First-principles data

At the ωB97M-V/SMD//B3LYP-D4 level, the second transition state in the aqueous cleavage of the Si-N bond of Si(NH2)2-NH in the ring Si(NH2)2NH(SiH2NH)2 (a cluster model of silicon nitride) by F⁻ (3 further explicit waters, etchant at 1 mol/L, associative path; at this point: H transfer) shows a Wiberg bond index of the Si–N bond to the leaving group of 0.72, an IAO partial charge of the central Si of 1.74 e and a q_IAO(leaving N) of -1.18 e.
According to r²SCAN+rVV10//rev-vdW-DF2, the reaction Ti(CH3)Cl3* + H* → Ti(CH3)Cl2* + HCl* on Si-terminated C54-TiSi2(111) (remark: this method puts whole depositions too far uphill; a pose that displaces a surface atom is lower) has a reaction energy with each species adsorbed separately of 1.41 eV.
According to r²SCAN on r²SCAN+rVV10 geometries, the reaction Si-O + H2 → Si-H + H-O of one molecule with one Si-O bond in borophosphosilicate glass (Si₂₈B₆P₄O₇₅, B:P:Si = 3:2:14) (at one 1.61 Å bond picked for a low transition state, with the attacked Si bonded to 4 O, and the leaving O to 2 Si at an angle of 149° to the bond) (remark: not checked against measurements; the glass is a bond-switching model) has a pre-reaction complex (PRC) formation energy from the free gas molecule and the empty glass host of 0.22 eV.
According to r²SCAN+rVV10, Ce-alloyed polar Pca2₁ HfO₂ with Ce on 6.25% of cation sites ((111) film at +3% biaxial strain, one quasi-random Hf30Ce2O64 cell, uniform polarization reversal through the tetragonal structure) (remark: the tetragonal structure is distorted) has a mean anion displacement relative to the cations of 0.477 Å and an anion effective charge Z_eff averaged over its displacement of -1.91 e.
According to PBEsol on rescaled r²SCAN geometries, an isolated 1.07 nm thick (100) slab of Cu (Fm3̄m) (6 atomic layers) (remark: this method missed its lab check on elements' work functions) has a workfunction ϕ of 4.63 eV.
According to HSE06 (relaxed in HSE06), oxygen vacancy in amorphous InGaZnO₄ (cooling rate 270 K/ps) (Fermi level at the conduction band minimum, against ½O2) (remark: a learned potential made the glass; not checked against measurements) has a std. dev. over samples of E_f at the most stable site, charge +2 of 0.25 eV and a std. dev. over samples of E_f at the most stable site, charge 0 of 0.21 eV.
According to r²SCAN+rVV10, Ca-doped polar orthorhombic HfO₂ (Pca2₁) with Ca on 3.12% of cation sites and charge-compensating vacancies on 1.56% of O sites ((111) film at 0% biaxial strain, one quasi-random Hf31CaO63 cell, uniform polarization reversal through the tetragonal structure) has a mean anion displacement relative to the cations of 0.535 Å and an anion effective charge Z_eff averaged over its displacement of -1.95 e.
At the r²SCAN-D4//ωB97X-D3(BJ) level, gaseous RhBr3⁻ (quartet, anion of: rhodium tribromide) (remark: a ground state's spin is unsure) shows a ΔE_elec (doublet − quartet) of 0.13 eV.
At the HISS level, O vacancy with added H near the amorphous Al₂O₃/amorphous InGaZnO₄ interface (2.4 Å into the amorphous InGaZnO4 from interface 1) (remark: one site in one model; one charge is only metastable; the passivant doesn't stay bonded at the defect; a nearby site is lower; a lower state of another sort isn't counted; includes a wider rearrangement of the stack; its depth differs with its charge; the same calculation in HSE06 missed its lab check) shows a (+3/+2) charge transition level above the VBM of amorphous InGaZnO₄ of 5.50 eV.
At the ωB97M-V//r²SCAN+rVV10 level, the reaction Ru(chd)(CO)3 → Ru(chd)(CO)2* + CO (neutral ligand's displacement; chd = 1,3-cyclohexadiene) on hydroxylated monoclinic HfO₂(1̄11) surface with terminal and bridging OH densities of 2.3 and 2.3 nm⁻², respectively (1.31 nm² cell) (remark: not checked against measurements) shows a binding energy before reaction (negative if bound) of -1.01 eV, an overall reaction energy, from separated reactants to separated products of 0.08 eV, an overall reaction energy at the best site found, separated reactants to separated products of -0.07 eV, a pre-desorption reaction energy, from separated reactants to adsorbed products of -0.12 eV and a desorption energy of the gaseous product of 0.20 eV.
At the PBE0-D3(BJ)//ωB97X-D3(BJ) level, the gas-phase dissociation Ti(NH2)2(NMe2) → Ti(NH2)2 + NMe2 (remark: not checked against measurements) shows a BDE(0 K) of 3.49 eV.
At the r2SCAN meta-GGA level, an In atom (bonded to 6 O; 3.76 Å from the defect) at an O vacancy holding two H (charge +2; as one H on metal and a hydroxyl; the missing O was bonded to 3 In; nearest metals In at 1.8 Å, In at 2.2 Å, In at 2.3 Å, In at 3.7 Å and In at 3.7 Å) in amorphous In-Ga oxide (In:Ga = 3:1) (remark: not checked against measurements; a learned potential made the glass; without the cell's charged background, about 0.2 eV higher per unit of positive charge; with the core hole its sign may differ) shows an In 1s BE shift (initial state only) vs. mean In BE of the defect-free film of 0.12 eV and an initial-state In 1s core-level shift (CLS) from the same atom's binding energy in the pristine structure of 0.12 eV.
According to r2SCAN meta-GGA, wurtzite BeO with Zn on 4.17% of the cation sites (stress-free, one quasi-random Be46Zn2O48 cell) (remark: not checked against measurements) has a thickness-mode electromechanical coupling coefficient kt² of 0.3 %.
According to LDA on PBEsol geometries, N lattice sites left vacant at random in TiN (Fm3̄m) (2.9 per 100 lattice sites, or 6% of the N sites) has a density of states at the Fermi level of 0.40 states/(eV atom).
At the ωB97M-V/SMD//B3LYP-D4 with 12 explicit outer waters level, aqueous [Ta(O2)(OH)5]²⁻ (pentagonal bipyramidal, singlet, ligand bound by 2 O; ligand, in any protonation state: peroxide) shows a sum of IAO charges on the outer-shell water molecules of -0.67 e.
At the HSE06 hybrid DFT level, an O vacancy with added H near the interface of HfO2/SiO2 on Si0.75Ge0.25(001) strained to Si (0.1 Å into the amorphous SiO2 from interface 1, the upper (001) face of Si0.75Ge0.25 against SiO2) (remark: one site in one model) shows a total spin magnetisation in charge state -1 of 0.00 μ_B, a shortest bond distance from the H atom, to a neighbouring Si, charge state -1 of 1.533 Å and an IAO partial charge on H (charge state -1) of -0.19 e.